When protonation of adsorbed acac by H$_2$O* to form Hacac* and OH* on Ir(111) (Hacac: acetylacetone (enol), acac: acetylacetonate) is calculated with RPBE//rev-vdW-DF2 (remark: not checked against measurements), the reaction energy at infinite separation of the adsorbed species is 0.52 eV.

We ran r2SCAN on an O atom (bonded to 3 In and 1 Ga; 3.19 Å from the defect) at interstitial H (charge +1; as a hydroxyl; nearest metals Zn at 2.3 Å, Zn at 2.3 Å, Zn at 2.5 Å, In at 2.6 Å and Ga at 2.9 Å) in non-crystalline InGaZnO$_4$ (remark: such values missed their lab check; a learned potential made the glass) and found that its ¹⁷O QCC (C_Q) is 1.98 MHz and its electric field gradient asymmetry parameter is 0.67.

When the gas-phase reaction TaI5 + H2O → TaI4(OH) + HI is calculated with ωB97M-V//PBE0-D3(BJ) (remark: not checked against measurements; the barrier from the reactants' complex may be much higher), the apparent enthalpy barrier of the single step at 298 K, relative to infinitely separated reactants is 13.3 kJ/mol, the single-step activation free energy from separated reactants at 298 K and 1 bar is 56 kJ/mol, the single-step activation free energy from separated reactants at 500 K and 1 bar is 86 kJ/mol and the single-step activation free energy from separated reactants at 700 K and 1 bar is 116 kJ/mol.

When a C atom (in C6H10; bonded to 2 C, and to Si of the surface) of reacted 3-hexyne (turned into C7H13 (with CH3 from the slab, on Si)) on trimethylsilylated α-cristobalite SiO$_2$(101) (2.4 OSiMe3/nm², 2.4 OH/nm²) (coverage 0.61 per nm²) is calculated with PBEsol ΔSCF on r²SCAN+rVV10 geometries (remark: its lab check passed, but had no case like this; one of several forms of this termination; other products may be lower), the C 1s binding energy (referenced to the vacuum level of the adsorbate-free surface, calibrated to one measured line) is 288.37 eV.

We ran rev-vdW-DF2 on SiH$_2$Cl$_2$ on the clean Ta-terminated (0001) surface of θ-TaN (coverage 1.12 per nm², reacted: split into SiH2 (on Ta) and 2 × Cl (on Ta), 2 Si-Cl bonds opened) (remark: the same calculation in r2SCAN+rVV10 missed its lab check; the surface is metastable, as it has a lower form; other products may be lower) and found that its energy change on reactive adsorption of the gas-phase molecule (negative if exothermic) is -5.80 eV.

When polar o-phase HfO$_2$ with Si replacing 6.25% of the cations plane by plane, in adjacent cation planes normal to its b axis (stress-free, Hf30Si2O64 cell, uniform polarization reversal with the polar and spacer layers swapping roles) is calculated with HSE06 on r²SCAN+rVV10 geometries (remark: not checked against measurements), the energy barrier for polarization reversal is 1.0 meV per formula unit.

We ran transition-state theory on rev-vdW-DF2//r²SCAN+rVV10 on the reaction [C6H13S]* + HfCp(NMe2)3 → NMe2* + [C6H13S]Hf(C5H5)(NMe2)2 (HfCp(NMe2)3 = (cyclopentadienyl)tris(dimethylamido)hafnium) at a full inhibitor layer of hexanethiol (bound by HexSH + OH* → C6H13S* + H2O; 4.2 per nm²), less one molecule per cell, on amorphous HfO$_2$ surface bearing 6.7 OH groups per nm² (1.19 nm² cell, gas at 10 Pa) (remark: not checked against measurements; from a constrained structure, not a true saddle; one patch of a glass that a learned potential made; with estimated vibrations) and found that its Arrhenius activation energy referenced to the adsorbed state at 250 °C is 1.85 eV, its log k (base 10, k in s⁻¹) for the surface reaction from the adsorbed state at 250 °C is -9.8, its log10 of the rate constant of the reverse reaction in s⁻¹ at 250 °C is -4.5 and its log10 of the reactive sticking probability at 250 °C is -21.9.

We ran PBEsol on a 3-atom Ru cluster on Si(111), with one CH3 on each top Si atom (lowest form found, unreacted with the surface) (remark: the same calculation in r2SCAN+rVV10 missed its lab check; may include a change of the surface itself; an atom lies within the surface; includes the cost of raising sunken adatoms to the surface; rests on an intact structure that is metastable against reacting with the surface) and found that its −E$_{form}$ per atom of the adsorbed cluster, relative to isolated adatoms (positive = stable) is -2.99 eV.

When the process HCl + Ga(OH)$_2$(AsH$_2$)(H$_2$O) → AsH$_3$ + GaCl(OH)$_2$(H$_2$O) in the aqueous phase (undissociated molecules at 1 mol/L in pure water, no explicit solvent) is calculated with LC-ωPBE-D3(BJ)/SMD//B3LYP-D4 (remark: checked against only a few measurements), the reaction free energy at 25 °C is -67.1 kJ/mol.

When trisilylamine adsorbed on bare Ru(0001) (coverage 0.99 per nm², reacted: split into Si3NH6 (on Ru) and 3 × H (on Ru), 3 Si-H bonds opened) is calculated with r²SCAN+rVV10, the Bader charge of the adsorbate, summed over its original atoms is -0.12 e and the Φ(with adsorbate) − Φ(without adsorbate) is -0.41 eV.

When a Zr atom (bonded to 7 O at 2.06 to 2.40 Å; 4.8 Å into the amorphous ZrO2 from the electrode's outer plane) in a stack of Pt(111)/a-ZrO$_2$/Pt(111) is calculated with PBEsol ΔSCF on r²SCAN geometries (remark: atoms' shifts narrowly missed their lab check; one small model of the interface; the oxide's binding energies are probably too high), the Zr 3d XPS binding energy difference (solid vs. Fermi level minus gas-phase ZrF$_4$ vs. vacuum level) is -9.57 eV.

When a single gas-phase pair of neutral Mg and Sc atoms (lowest electronic state found) is calculated with scalar-relativistic r²SCAN, the ε$_{HOMO}$(R = 2.8 Å) is -3.17 eV.

When the gas-phase oxidative addition Ru(acac)2(CO) + H2 → RuH2(acac)2(CO) (acac: acetylacetonate) is calculated with ωB97X-D3(BJ) (remark: a species has a lower, rearranged form), the cleaved H-H bond distance in the product is 2.70 angstrom, the H–H Mayer bond order in the product (cleaved bond) is 0.00, the length of the new ruthenium–hydrogen bond in the reaction product is 1.60 angstrom, the Mayer's bond order for the new ruthenium-hydrogen bond in the reaction product is 0.69 and the Hirshfeld charge on Ru in the product is 0.45 e.

We ran LAK on r²SCAN geometries on the 36 In atoms in a-InGaZnO (In:Ga:Zn = 2:1:1) (defect-free, quenched sample 7) (remark: such values missed their lab check, which had only other elements; a learned potential made the glass) and found that its mean absolute ¹¹⁵In quadrupolar coupling constant C_Q over all sites is 182 MHz, its average absolute ¹¹⁵In NQCC (C_Q) across the 3 sites bonded to 4 O atoms is 266 MHz, its average absolute ¹¹⁵In NQCC (C_Q) across the 17 sites bonded to 5 O atoms is 170 MHz and its average absolute ¹¹⁵In NQCC (C_Q) across the 16 sites bonded to 6 O atoms is 180 MHz.

When N_O in amorphous In-Ga-Zn-O (In:Ga:Zn = 1:2:1) (at an O site originally bonded to Ga at 1.82 Å, Ga at 1.90 Å, In at 2.20 Å) is calculated with HISS (remark: a learned potential made the glass; not checked against measurements, and a related check on crystals missed; one site in one model), the energy change on filling the oxygen vacancy from ½N$_2$ (charge 0 before and -1 after, Fermi level at the conduction band edge, negative if favourable) is -0.39 eV and the energy change on filling the oxygen vacancy from ½N$_2$ (charge +2 before and -1 after, Fermi level at the conduction band edge, negative if favourable) is -1.14 eV.

When palladium replacing molybdenum at the pure screw (1/2)⟨111⟩ dislocation in cubic molybdenum (space group Im-3m) (Burgers vector 1/2⟨111⟩, line along ⟨111⟩, one defect per 8.1 Å of line) is calculated with RPBE on PBEsol geometries (remark: the same calculation in r2SCAN missed its lab check in other metals), the binding energy to the dislocation (positive = attractive) is 0.95 eV.